First-principles data

According to HSEsol, a 2D sheet of trigonal Ca2MnI6 (P-31m) (thickness of 2 layers) has an ionization potential of 6.99 eV. According to hybrid DFT (HSE06), the (11-20) surface of Ga3AlP3Sb (R3m) (7.9 Å film) has an ionization potential of 5.46 eV. At the BEEF-vdW level, the (100) surface of tetragonal RbNa2TaSe4 (I-42m) (15.1 Å thin film) shows an ionization potential of 5.96 eV. According to r²SCAN+SOC, the (100) surface of RbSrCl3 (Pnma) (7.9 Å film) has an ionization potential of 7.10 eV. At the DFT (PBEsol) level, the (100) surface of orthorhombic MgZrN2 (Pnma) (9.6 Å thin film) shows an ionization potential of 4.27 eV. At the hybrid DFT (HSE06) level, the (0001) surface of hexagonal RbMo3Se3 (P63/m) (4.5 Å thin film) shows an ionization potential of 4.62 eV. At the DFT (r2SCAN) level, the (001) surface of KGaH2 (Cmcm) (9.0 Å film) shows an ionization potential of 2.99 eV. According to DFT (LDA), the (110) surface of orthorhombic InGaNAs (Pmc21) (16.4 Å thin film) has an ionization potential of 5.21 eV. According to hybrid DFT (HSE06), the (001) surface of monoclinic potassium tetraiodoaurate(III) (P21/c) (6.8 Å thin film) has an ionization potential of 6.20 eV. At the PBEsol+D3(BJ) level, the (100) surface of GaAl4P4As (Imm2) (7.8 Å film) shows an ionization potential of 5.61 eV. According to DFT (PBEsol), a sheet of HfSn2S6 has an ionization potential of 6.81 eV. At the hybrid DFT (HSE06) level, the (010) surface of monoclinic BaCuBiSe3 (P21/m) (8.3 Å thin film) shows an ionization potential of 4.89 eV.